First-principles data

Calculations on the (0001) surface of Mo2O3 (space group R-3c) with r2SCAN+U yield an ionization energy of 4.66 eV.

With r2SCAN+rVV10, we obtain for CsInSbTe (space group P-1) a theoretical least direct gap of 1.09 eV.

Calculations on the (10-12) surface plane of hexagonal Sn3Zr5O (space group P6_3/mcm, #193) with DFT-r2SCAN yield a work function of 3.91 eV.

Calculations on Ti3P-type Ta3Si with DFT-r2SCAN yield a volume of 16.8 Å³/atom.

Calculations on AuGaO2 (space group P63/mmc) with DFT-r2SCAN yield a theoretical band gap of 0.27 eV.

Calculations on KMg2BiTe (space group Pnnm) with HSE06+D3 yield a net moment of 0.00 μB/atom.

Calculations on the (1 0 1) surface plane of tetragonal Al2GaMn (space group I4/mmm, #139) with DFT-r2SCAN yield a work function of 4.34 eV.

With DFT-r2SCAN, we obtain for monoclinic Zr5ScN4 (space group C2/m, #12) a net moment of 0.00 μB/atom.